{"compound": "cubic gallium monophosphide", "system": "Ga_P center, in its lowest form at each charge", "method": "r²SCAN", "remark": "the spin is unsure; not checked against measurements", "lowest principal elastic dipole moment at charge 0 (positive sign: defect expands the lattice) [eV]": 1.9, "median of the three elastic dipole tensor eigenvalues for the defect with charge 0 (positive when the crystal tends to expand) [eV]": 2.8, "maximum eigenvalue of the elastic dipole tensor Pij for q = 0 (positive = expansive) [eV]": 8.3}
{"compound": "baddeleyite (zirconium(IV) oxide)", "system": "La_Zr-V_O associate, charge +2, spin 1/2, on the O site with 3 Zr at a mean 2.09 Å, about C1 symmetry, nucleus: O with 3 Zr at 2.15 to 2.62 Å and 1 O at 2.43 Å, with the most spin", "method": "r2SCAN on HSE06 geometries", "remark": "in a test radical the isotropic part was over 25% off the all-electron value", "isotropic hyperfine parameter a for ¹⁷O [MHz]": -86.3, "axial component of the ¹⁷O hyperfine tensor, (A∥ − A_iso)/2 [MHz]": -104}
{"compound": "amorphous In-Ga-Zn-O (In:Ga:Zn = 1:1:4)", "system": "O atom (bonded to 1 Ga and 2 Zn; 3.17 Å from the defect) at an O vacancy holding one H (charge -1; as H on metal; the missing O was bonded to 2 Ga and 2 Zn; nearest metals Zn at 1.3 Å, Ga at 1.9 Å, Ga at 2.4 Å, Zn at 2.5 Å and Zn at 2.9 Å)", "method": "LAK on r2SCAN geometries", "remark": "such values missed their lab check; a learned potential made the glass; metals trap two of the electrons, and in HSE06 such forms are almost never as stable as charge +1", "¹⁷O C_Q [MHz]": 5.23}
{"compound": "4H-carborundum", "system": "P at the Si position paired with vanadium at the Si position, 4H polytype, charge 0, spin 1, on the quasi-cubic site of Si and the quasi-cubic site of Si, about C1 symmetry, nucleus: C with 3 Si at 1.84 to 1.85 Å and 1 V at 2.05 Å, 2.05 Å from the atom with the most spin", "method": "HSE06", "smallest-magnitude principal component of the carbon-13 HFC tensor [MHz]": -12.6, "principal ¹³C hyperfine coupling constant of intermediate magnitude [MHz]": -14.2, "¹³C hyperfine tensor eigenvalue with the largest absolute value [MHz]": -14.6, "core contribution to A_iso(¹³C) [MHz]": 1.67}
{"compound": "interstitial H near the SiO2/Si(001) interface under 1.5% biaxial compressive strain", "system": "1.4 Å into the amorphous SiO2 from interface 1, bonded to 1 Si at charge +1, bonded to 1 O at charge -1", "method": "HISS", "remark": "one site in one model; one charge is only metastable; its rebonding leaves an atom further out short of a bond; the H stays a proton, with its electrons on the stack's own atoms; the same calculation in HSE06 missed its lab check", "(+1/0) charge transition level above the Si VBM [eV]": 1.73, "(+1/-1) charge transition level above the Si VBM [eV]": 1.58, "(0/-1) charge transition level above the Si VBM [eV]": 1.44}
{"compound": "solid Os(C14H15)(C5Me5) (C14H15 has SMILES Cc1c2c(c(C)[c-]3cccc13)CCC2)", "system": "molecular crystal, space group P-1, 2 formula units per primitive cell, hypothetical packing copied from the Ru analogue", "method": "rev-vdW-DF2", "remark": "this method missed its lab check on differences between like compounds", "zero-point energy change on sublimation [kJ/mol]": -3.3}
{"compound": "clean (111) surface of Ir", "system": "reaction F* + SiMe3* → SiMe3F (ligand's removal by a reducing agent's fragment; following SiMe3F → SiMe3* + F*; the grafted Si is bonded to one Ir of the surface), 1.02 nm² cell", "method": "r2SCAN+rVV10", "remark": "other bonds change too", "ΔE_ZPE of the reaction, with the products at infinite separation [eV]": 0.02}
{"compound": "oxygen vacancy (V_O) in amorphous indium hafnium oxide with In:Hf = 5:1", "system": "mean over 7 sites with 3 In + 1 Hf around the O site, Fermi level at the conduction band minimum, against ½O2", "method": "HSE06", "remark": "a learned potential made the glass; not checked against measurements", "defect formation energy E^f[X^q] for q = +2 [eV]": 2.75}
{"compound": "ZrO2 in the tetragonal P42/nmc structure with Ho replacing 12.5% of the cations, charge-balanced by vacancies on 3.12% of the O sites", "system": "stress-free, one quasi-random Zr28Ho4O62 cell", "method": "HSE06", "remark": "the same calculation in r2SCAN+rVV10 missed its lab check", "mean static dielectric constant at fixed strain": 33.9, "smallest eigenvalue of the static εr tensor at zero strain change": 30.3, "intermediate principal static dielectric constant at constant strain": 33.8, "maximum principal value of the clamped static dielectric tensor (constant strain)": 37.6}
{"compound": "gas-phase reaction CH3CH2NH2 → C2H4 + NH3", "method": "r2SCAN+rVV10//PBE0-D3(BJ)", "remark": "the same calculation in ωB97M-V missed its lab check on main-group barriers", "activation enthalpy of an individual reaction step at 298 K [kJ/mol]": 270.2}
{"compound": "a-Ga-Zn-O (cation ratio Ga:Zn = 2:1)", "system": "Zn atom (bonded to 4 O; 2.53 Å from the defect) at interstitial H (charge -1; as a hydroxyl; nearest metals Ga at 2.5 Å, Zn at 2.5 Å, Zn at 2.5 Å, Zn at 2.6 Å and Ga at 2.7 Å)", "method": "r²SCAN", "remark": "not checked against measurements; a learned potential made the glass; metals trap two of the electrons; includes a lasting rearrangement of the glass; without the cell's charged background, about 0.2 eV higher per unit of positive charge; with the core hole its sign may differ", "initial-state Zn 1s core-level binding energy shift relative to the Zn average in the defect-free film [eV]": -0.15, "initial-state Zn 1s core-level binding energy shift relative to the same atom in the defect-free structure [eV]": 0.07}
{"compound": "layered hexagonal (held flat) AlN with Sb on 8.33% of the cation sites", "system": "stress-free, one quasi-random Al44Sb4N48 cell", "method": "LDA", "remark": "not checked against measurements", "energy relative to the wurtzite phase [meV per formula unit]": 260.0}